DFT results

(101) surface of α-cristobalite SiO2 with 4.9 Q³ silanols/nm², band of the C-H stretch of CH2 bonded to two C (mixed with the symmetric C-H stretch of CH2 bonded to two C; one mode per cell) at the reacting site after the step O-H* + Ir(EtCp)(cod) → O-Ir(cod)* + EtCpH (cod = 1,5-cyclooctadiene), in-plane cell area of 1.6 nm² by r²SCAN+rVV10 (remark: not checked against measurements; the product may have lower forms) => IR intensity per cell with the field normal to the surface 0.5 km/mol